crystal & space group & system & functional & result \\
\hline
CaRh3Ga2 & P6/mmm & - & PET-OMAD-S (machine-learned potential) & lowest optical phonon frequency at Γ (imaginary shown as negative) 59.94 1/cm \\
NbMn4Pb & F-43m & - & rSCAN & magnetic moment 2.17 μ_B/atom \\
MgCN2 & R-3m & - & r2SCAN+rVV10 & maximum zone-centre phonon frequency ω_max of the modelled cell 2144 1/cm \\
CaMgTe2 & R-3m & - & DFT (r2SCAN) & conduction-band effective mass 0.35 m_e \\
CsHF & C2/m & under uniaxial strain of +1.5% in the [100] direction & DFT (PBEsol) & a 5.922 Å; b lattice parameter 5.810 Å; mass density 3.672 g/cc; average nearest-neighbor distance ⟨dNN⟩ 1.982 Å; shortest H nearest-neighbour distance 0.773 Å; first-shell H bond distance (max.) 0.773 Å \\
PdAg & P-6m2 & - & DFT (PBEsol) & resistivity ρ at 300 K 3.3 μΩ cm \\
ScGa2Al2N5 & R3m & +0.5% biaxial strain in the (0001) plane & HSE12 & calculated lowest direct band-gap energy E_dir 4.189 eV; elastic strain energy 0.776 meV atom⁻¹; average in-plane normal stress (+ tensile, − compressive) 2.146 GPa \\
Zr2CO & R-3m & under uniaxial strain of +1% in the [0001] direction & DFT (r2SCAN) & volume 12.7 A^3/atom \\